At the GGA-PBEsol level, the (11-20) surface of O3-NaCoO2 in R-3m (8.7 Å film) shows a net magnetic moment μ of 0.33 μB per atom.
According to PET-MAD-S 1.6+D3(BJ) (machine-learned potential), the (100) surface of Ga2AsSb in Pmn21 (film 10.4 angstroms in thickness) has a surface energy γ of 0.73 J/m².
According to PET-OMAD-S (machine-learned potential), a Si_{Ge} center in ZnY6GeN8 in P-42m (1 out of 4) has a substitution energy of -1.89 eV.
According to PBEsol+DMFT, rhombohedral Ni3C has a largest paramagnetic-state d-shell local moment at long times of 0.063 μB, a max. instantaneous d moment of 1.050 μB and a QP mass enhancement of 1.345.
According to r²SCAN+rVV10, the (010) surface of intermetallic V5Cu in Cmmm (film 12.0 angstroms in thickness) has a surface energy γ of 3.42 J/m².
At the HSE level, a thin (100)-oriented layer of sodium chromium oxide Na3CrO4 (roughly 10 angstroms thick, using the ordered phase's crystallographic axes) (remark: doubtful) shows a CBM depth below vacuum of 4.06 eV.
At the r²SCAN level, a Cd_{Pd} center (10-fold site) in palladium sulfide Pd3S in Cmcm (1 out of 24) shows a N(E) within ~0.4 eV of EF of 0.485 states/eV per atom.
According to HSEsol, Zr2V3Cr in R-3m has a N(E) within ~0.4 eV of EF of 0.768 states/eV per atom.
At the r²SCAN+D3(BJ) level, the platinum vanadium sulfide PtV2S6 in C2/m shows a N(E) within ~0.2 eV of EF of 0.177 states/eV per atom.
According to GGA-PBEsol, the (101) surface of tetragonal CaCl2 (film 13.9 angstroms in thickness) (remark: doubtful: the cells may differ in a second way, such as a distortion that only some of them made, so their differences needn't come from the stated change) has a surface energy γ of 0.32 J/m².
According to r²SCAN, the (10-10) surface of K2HfH6 in P-62m (21.7 Å film) has a CBM depth below vacuum of 0.32 eV.
According to r²SCAN+rVV10, the (010) surface of cesium barium cadmium oxide Cs2BaCd2O4 in C2/m (film 7.9 angstroms in thickness) has an ionization energy of 3.63 eV.
At the r²SCAN+D3(BJ) level, a free-standing 2D crystal of BiSb5Se6Te3 in Cm (2-layer) shows a mean NN distance of 2.860 Å, a vertical distance between the top and bottom atoms of 17.09 Å and a mean interlayer spacing ⟨d⟩ of 9.906 Å.
According to HSE, the (110) surface of intermetallic Sr2InSn in Fm-3m (film 11.3 angstroms in thickness) has a computed Eg of 0.00 eV.
According to GGA-PBEsol, a V_{Sn}^× center in lanthanum tin selenide LaSnSe in I4/mmm (supercell size: 30 atoms) has a N(E) within ~0.4 eV of EF of 0.605 states/eV per atom.
At the LDA level, a Si_{Sb} center (site 1 of 2) in Ba3Sb2O in Pbam (1 out of 16) (remark: doubtful) shows a total magnetic moment per cell of 0.419 μB and a maximum local spin moment of 0.157 μB.
According to N12, the (100) surface of intermetallic RhGa3 in P42/mnm (film 16.2 angstroms in thickness) (remark: doubtful: it includes the strain energy of another functional's geometry) has a surface energy γ of 1.52 J/m².
At the HSE level, a V_{Ir}^× center in iridium zinc boride Ir2Zn2B in P4/mbm (40-atom supercell, elemental reference states) (remark: doubtful: it includes the strain energy of another functional's geometry) shows an E_form of 1.63 eV.
According to HSE, the (001) surface of CaTiF6 in Fm-3m (12.3 Å film) has a surface energy γ of 0.31 J/m².
At the r²SCAN level, La3NiIn5 in P31m shows a lattice parameter a of 7.686 Å and a length of lattice vector c of 4.664 Å.
At the LDA level, intermetallic TaW3 in Immm (remark: doubtful: it includes the strain energy of another functional's geometry) shows a ΔEf of -0.09 eV atom⁻¹.
At the GGA-PBEsol level, I substituting for Te (4-fold site) in Pd3Te4 in C2/m (1 in 16) shows a substitution energy of 0.21 eV.
According to vdW-DF3-opt2, a Si_{Cu}^× center (next to 2 Cu and 1 Si) in calcium copper silicide Ca3Cu4Si2 in C2/m (supercell size: 27 atoms) has a N(E) within ~0.4 eV of EF of 0.436 states/eV per atom.
According to r²SCAN+rVV10, a Fe_{Bi} center (3-fold site) in laitakarite (Bi4Se3) in R-3m (with 25% iron) has a lattice parameter a of 3.834 Å, a length of lattice vector c of 42.20 Å, an average bond length at the dopant site (3 nearest neighbors) of 2.510 Å and a change in average atomic volume of -16.37 %.
According to r²SCAN+D3(BJ), TiHf2S4Se2 in C2/m has a volume per atom of 22.2 Å^3/atom.
According to r²SCAN, the (010) surface of intermetallic BaIn2Ga in Amm2 (film 12.6 angstroms in thickness) has a surface energy γ of 0.47 J/m².
At the LDA level, intermetallic SrLaIr2Ga2 in P-3m1 shows a computed Eg of 0.00 eV.
According to r²SCAN, a La_{Ti} center in rutile (TiO2) (with 25% lanthanum) has a lattice parameter a of 4.966 Å, a length of lattice vector c of 3.317 Å, an average bond length at the dopant site (6 nearest neighbors) of 2.412 Å and a change in average atomic volume of 28.20 %.
At the HSE level, a V_{Se}^× center in MoTiSeTe3 in P-1 (supercell size: 24 atoms) (remark: doubtful: the average over energy may be far from the value at the Fermi level itself, and can even change the other way) shows a N(E) within ~0.4 eV of EF of 0.279 states/eV per atom.
At the GGA-PBEsol level, the (001) surface of yttrium ruthenium oxide YRuO4 in P21/c (film 10.8 angstroms in thickness) shows a work function Φ of 4.56 eV.
At the GGA-PBEsol level, Sc substituting for Hf (site 1 of 2) in Hf4NbC5 in C2/m (1 in 12) shows a N(E) within ~0.4 eV of EF of 0.220 states/eV per atom.
According to PBEsol+SOC, the (010) surface of LaYCo2 in Amm2 (4.0 Å film) (remark: doubtful) has a work function Φ of 2.86 eV.